Computed values

Ni2PtCo (space group P4/mmm) | DFT (r2SCAN) | E_f -0.1 eV per atom